Computed values

the reaction Co(iPr-amd)* + H* → Co* + HiPr-amd* on Co(0001), HiPr-amd: N,N'-diisopropylacetamidine, iPr-amd: N,N'-diisopropylacetamidinate
functional: harmonic transition-state theory on r²SCAN+rVV10//rev-vdW-DF2
remark: the same calculation in rev-vdW-DF2 missed its lab check on barriers; its magnetic state may differ from rev-vdW-DF2's; the saddle is only one stage's, and another may be higher; DFT didn't follow the whole path
log10 of the forward rate coefficient in s⁻¹ per surface site at 200 °C, for unit coverages of the reactants: -5.4
log10 of the forward rate coefficient in s⁻¹ per surface site at 300 °C, for unit coverages of the reactants: -2.1
log10 of the forward rate coefficient in s⁻¹ per surface site at 400 °C, for unit coverages of the reactants: 0.2
log10 kb (s⁻¹ per site, unit coverages) at 300 °C: 6.2

amorphous indium gallium oxide (1:5 In:Ga) with one O replaced by N, n-type limit (EF at the CBM), ½N2 and ½O2 reservoirs, O site with pre-defect bonds to Ga of 1.89, 1.93, 2.06 and 2.28 Å
functional: DFT (r2SCAN)
remark: a learned potential made the glass; not checked against measurements, and a related check on crystals missed; one site in one model
defect formation energy E^f[X^q] for q = -1: 3.89 eV

hydroxylated (010) surface of β-Ga2O3 with terminal and bridging OH densities of 5.8 and 5.8 nm⁻², respectively, reaction O-H* + GaMe3 → O-GaMe2* + CH4 (first ligand exchange), 1.37 nm² surface cell
functional: r²SCAN+rVV10
d(H–C) at the TS (bond formed): 1.40 angstrom
d(Ga–O) at the TS (bond formed): 3.27 angstrom
d(O–H) at the TS (bond cleaved): 1.26 angstrom
d(Ga–C) at the TS (bond cleaved): 2.23 angstrom
lower bound on the TS imaginary frequency: 1112 1/cm

the gas-phase reaction AsCl3 + NH3 → AsCl2(NH2) + HCl
functional: ωB97M(2)//PBE0-D3(BJ)
remark: not checked against measurements; the barrier from the reactants' complex may be much higher
one-step activation enthalpy at 298 K relative to the separated reactants: 33.5 kJ mol⁻¹

niobium trialuminide (Al3Nb) in I4/mmm, site-exchange disorder, D0_22 phase, LRO parameter η = 0.89, 1 = fully ordered, 0 = fully disordered
functional: DFT (PBEsol)
g(EF), electronic density of states per atom at the Fermi level: 0.27 states/(eV atom)
per-atom energy increase over the pristine crystal: 0.090 eV/atom

initially bare Ru(0001), after adsorbing 1.3 S per nm², removal of one surface atom as Ru(g), 0.76 nm² cell
functional: RPBE//r²SCAN+rVV10
remark: not checked against measurements; an upper bound
removal energy of the most easily removed site found, with surface species providing any ligands: 7.72 eV

the reaction SiHCl* → SiCl* + H* on Mo/Si-terminated tetragonal MoSi2(110)
functional: rev-vdW-DF2
remark: not checked against measurements
ΔEr (each adsorbed species calculated separately): 0.07 eV

gas-phase reaction WCl5 + B(OH)(OSiH3)2 → W(OB(OSiH3)2)Cl4 + HCl, second reactant: a molecular model of boron's hydroxyl; surface modeled: silica
functional: ωB97M-V//ωB97X-D3(BJ)
remark: not checked against measurements; strong spin-orbit coupling is left out
enthalpy of reaction at 298 K: -25.3 kJ mol⁻¹
ΔG_rxn (100 °C, 1 bar): -15.2 kJ mol⁻¹
ΔG_rxn (200 °C, 1 bar): -11.9 kJ mol⁻¹
ΔG_rxn (300 °C, 1 bar): -8.5 kJ mol⁻¹
ΔG_rxn (400 °C, 1 bar): -5.1 kJ mol⁻¹

bare Co(0001) vs. a-SiO2 (4.1 OH/nm²), initial uptake of MoCl5 after the inhibitor aniline (100 Pa; a full layer wherever it stays), precursor pressure of 10 Pa
functional: transition-state theory on optB88-vdW//r²SCAN+rVV10 (no better than guessing on published processes)
remark: r2SCAN+rVV10 missed its lab check on sticking probabilities; first steps on ideal surfaces, not a film's selectivity; one patch of a glass that a learned potential made; the slab has a lower form; this approach missed its lab check on selectivity; uptake on Co(0001) may be too high; uptake on SiO2 may be too low
base-10 logarithm of the uptake rate on Co(0001) relative to SiO2 at 250 °C: 0.0
base-10 logarithm of the uptake rate on Co(0001) relative to SiO2 at 400 °C: 0.4
base-10 logarithm of the uptake rate on Co(0001) relative to SiO2 at 550 °C: 1.0

cobalt monoaluminide (CoAl) in Pm-3m, F bound to the Co vacancy, F coordinated by 1 Co and 4 Al, vacancy formation energy included, F from HF releasing H2, removed Co referenced to elemental Co
functional: DFT (r2SCAN)
remark: not checked against measurements; run without spin, though r2SCAN would give the crystal moments
E_sol (no ZPE): 2.48 eV
E_sol (with ZPE): 2.40 eV

Σ3 (111)[1-10] symmetric tilt grain boundary in bcc W, 0 K tensile test along the boundary normal without Poisson contraction, 30-site bicrystal, smallest width 4.5 Å, boundary separation 14 Å, cutoff energy 520 eV, strain referenced to the pristine bicrystal length, tensile positive
functional: RPBE
normal stress at 0% strain: -0.2 GPa
normal stress at 3% strain: 10.2 GPa
normal stress at 6% strain: 19.1 GPa
normal stress at 9% strain: 26.4 GPa
normal stress at 12% strain: 31.7 GPa
normal stress at 15% strain: 35.6 GPa

gaseous GeCl3(OSiH3), name: trichloro(siloxy)germane
functional: ωB97X-D3(BJ)
distance from the germanium centre to a ligand chlorine atom: 2.112 angstrom
Ge–O distance: 1.732 angstrom
smallest chlorine–germanium–chlorine angle: 109 °
max. bond angle Cl-Ge-Cl: 110 °
smallest Cl–Ge–O bond angle: 109 °
largest Cl–Ge–O bond angle: 110 °

reaction Al(CH3CH(CH2)CH3)2(Cp)* → Al(CH3CH(CH2)CH3)(Cp)* + CH3CH(CH2)CH3* on Al-terminated γ-TiAl(110)
functional: RPBE//rev-vdW-DF2
remark: the saddle has no imaginary mode on a rigid slab; the reactant is unbound in this method, so this means little
activation energy from the adsorbed reactant: 0.06 eV

the gas-phase reaction AsH2(NiPr2) → AsH2(NHiPr) + propene
functional: PBE0-D3(BJ)
remark: not checked against measurements
enthalpy of activation at 298 K (one step): 256.3 kJ mol⁻¹
entropy change from reactants to transition state at 298 K and 1 bar, one step: -2 J/(mol K)

anatase TiO2 with 1 In for Ti and 1 interstitial Li in 8 formula units, lowest arrangement found, stress-free, space group Cm, the ideal anatase cell's axes a ≤ b
functional: PBEsol on r²SCAN+rVV10 geometries
remark: not checked against measurements
average Born effective charge of Ti along the a axis: 6.25 e
site-averaged b-axis Born effective charge of titanium: 6.26 e
site-averaged BEC of Ti along c: 5.51 e
average Born effective charge of In along the a axis: 3.75 e
site-averaged b-axis Born effective charge of indium: 3.75 e
site-averaged BEC of In along c: 3.91 e

2H-aluminium nitride, Sn dopant on an Al site (Sn_{Al}), defect charge -1, conc. 1E20 cm-3, w/o free-carrier scattering, directional avg.
functional: r²SCAN + T-matrix and Boltzmann transport
remark: this method missed its lab check on dopants that give free carriers; the defect's scattering is probably a little low
lattice thermal conductivity κL at 200 K: 118 W/(m K)
lattice thermal conductivity κL at 400 K: 80.5 W/(m K)
lattice thermal conductivity κL at 600 K: 62.1 W/(m K)